When Ca$_4$Bi$_2$O(001) with a PtCoO$_2$(0001) overlayer is calculated with r2SCAN+rVV10 with HSE06 band edges (remark: this method failed a lab check: a barrier's change between two metals on one substrate), the Schottky barrier height for electrons is 0.217 eV and the Schottky barrier height for holes is 0.706 eV.
We ran r2SCAN+rVV10 on Pt(100)/Ba$_2$ZnO$_3$(001) and found that its d$_{min}$ (film–substrate) is 2.02 Å and its interface dipole (ID) is 2.54 eV.
We ran r2SCAN+rVV10 on P42/mnm MgF2(100) on P21/c LaTaO4(001) and found that its separation work is 1.33 J/m2, its d$_{min}$ (film–substrate) is 1.99 Å and its interface dipole (ID) is 2.53 eV.
We ran r2SCAN+rVV10 with HSE06 band edges on a P$_2$O$_5$(100)/cubic HfO$_2$(110) junction and found that its valence band offset of P$_2$O$_5$ with respect to HfO$_2$ is -5.22 eV and its conduction band offset of P$_2$O$_5$ with respect to HfO$_2$ is -3.04 eV.
When Re(0001) on MoN(10$\bar{1}$0) is calculated with r2SCAN+rVV10, the ideal work of separation (W$_{sep}$) is 3.77 J/m2, the min(W$_{sep}$, 2γ_metal) is 3.77 J/m2, the wetting angle θ is 79.8 ° and the film–substrate separation is 1.63 Å.
We ran r2SCAN+rVV10 on P41212 SiO2(101) on P212121 As2O5(101) and found that its separation work is 1.72 J/m2, its d$_{min}$ (film–substrate) is 1.68 Å and its interface dipole (ID) is 0.953 eV.
When the interface of Hg$_{0.5}$Zn$_{0.5}$Se with In$_{0.6875}$Al$_{0.3125}$P (substrate: In$_{0.25}$Ga$_{0.75}$As(110)) is calculated with HSE06 + spin-orbit coupling, the valence band offset of Hg$_{0.5}$Zn$_{0.5}$Se with respect to In$_{0.6875}$Al$_{0.3125}$P is 0.207 eV, the calculated energy gap of Hg$_{0.5}$Zn$_{0.5}$Se is 0.827 eV and the calculated energy gap of In$_{0.6875}$Al$_{0.3125}$P is 2.08 eV.
When Ta4CN in P-3m1 is calculated with DFT (r2SCAN), the net magnetization is 0.00 μB/atom.